Ba<sub>2</sub>CoAgC (space group P4/mmm), P = 3 GPa / DFT-PBEsol / density of states within about 0.2 eV of the Fermi level: 0.569 states/eV per atom